Calculated properties

SiGe in R3m; rMS-RPBEl; E$_{form}$: 0.02 eV/atom
ScTaMoIr in No. 216; MS-B86bl; E$_{form}$: -0.41 eV/atom
AlInSe2 in R3m; DFT-r2SCAN; E$_{form}$: -0.71 eV/atom
MnCoAl in No. 107; DFT-r2SCAN (remark: doubtful: it relaxed to a cell whose proportions differ from the given one's by over 8%); E$_{form}$: -0.38 eV/atom
RbAuF$_{6}$ in No. 148; DFT-r2SCAN; E$_{form}$: -1.69 eV/atom
Au$_{2}$InSn$_{4}$ in No. 166; DFT-PBEsol; E$_{form}$: -0.12 eV/atom
Sc2Ti2BiSb in Cmcm; DFT-r2SCAN; E$_{form}$: -0.65 eV/atom
TiV3Cr8 in P-4m2; DFT-r2SCAN (remark: doubtful: a missing or small moment may come from starting with too little spin, or none); E$_{form}$: 0.18 eV/atom
HfTaNb$_{2}$W$_{4}$ in No. 12; rMS-RPBEl (remark: doubtful: it includes the strain energy of another functional's geometry); E$_{form}$: 0.02 eV/atom
Sn2CdO3 in Pmn21; r2SCAN+D3(BJ); E$_{form}$: -1.19 eV/atom
Sr$_{2}$Pt$_{3}$CdSb$_{4}$ in No. 115; r2SCAN+SOC; E$_{form}$: -0.75 eV/atom
Ga$_{5}$AlN$_{4}$P$_{2}$ in No. 146; DFT-r2SCAN; E$_{form}$: -0.51 eV/atom
Co$_{3}$Pt in No. 139; BEEF-vdW (remark: doubtful: it includes the strain energy of another functional's geometry); E$_{form}$: -0.02 eV/atom
BiSb$_{2}$Te$_{4}$ in No. 166; r2SCAN+rVV10; E$_{form}$: -0.10 eV/atom
BaHfSb2O8 in C2/m; LAK (remark: doubtful: it includes the strain energy of another functional's geometry); E$_{form}$: -2.42 eV/atom
ZnLi2GeS4 in Ama2, No. 40; SevenNet-l3i5+D3(BJ) (machine-learned potential); E$_{form}$: -0.98 eV/atom
BaV$_{2}$PbO$_{6}$ in No. 123; WC (remark: doubtful: it includes the strain energy of another functional's geometry); E$_{form}$: -2.59 eV/atom
AgSn in No. 166; DFT-PBEsol; E$_{form}$: 0.02 eV/atom
Cu$_{2}$MoCl$_{6}$ in No. 148; DFT (LDA) (remark: doubtful: it includes the strain energy of another functional's geometry); E$_{form}$: -0.90 eV/atom
Ba$_{2}$Zn$_{7}$Cd in No. 115; DFT-r2SCAN; E$_{form}$: -0.20 eV/atom
Ti$_{2}$AuAl in No. 139; DFT (LDA); E$_{form}$: -0.51 eV/atom
HfRh in P4/mmm; TM; E$_{form}$: -0.82 eV/atom [lab value: HfRh (phase not stated): formation enthalpy -191.6 kJ/mol, or -0.9929 eV/atom (standard enthalpy, calorimetry at 1400 K, high-temperature mixing calorimetry)]
NbRe$_{3}$S$_{4}$Se$_{4}$ in No. 187; HSE06+D3(BJ) (remark: doubtful: it includes the strain energy of another functional's geometry); E$_{form}$: -0.46 eV/atom
Ba$_{5}$Pt$_{2}$Sn in No. 140; SevenNet-l3i5 (machine-learned potential); E$_{form}$: -0.75 eV/atom
Sn4PbSe5 in I4/m; DFT-r2SCAN; E$_{form}$: -0.46 eV/atom
Ag$_{2}$Al$_{2}$S$_{3}$Te in No. 5; DFT-r2SCAN; E$_{form}$: -0.77 eV/atom
Se$_{2}$Cl in No. 12; RPA@r2SCAN (remark: doubtful: it includes the strain energy of another functional's geometry); E$_{form}$: -0.09 eV/atom
Ag$_{8}$Ni in No. 139; PET-OMat-S (machine-learned potential); E$_{form}$: 0.07 eV/atom
hafnium digermanide in No. 63; PET-OMat-S (machine-learned potential); E$_{form}$: -0.48 eV/atom
Ru$_{5}$RhPt$_{2}$ in No. 156; MACE-MPA-0 (machine-learned potential); E$_{form}$: 0.01 eV/atom
Pt$_{3}$PdGe$_{4}$ in No. 6; DFT-HSE06; E$_{form}$: -0.60 eV/atom
BaGa$_{2}$B$_{2}$O$_{7}$ in No. 155; LAK (remark: doubtful: it includes the strain energy of another functional's geometry); E$_{form}$: -2.59 eV/atom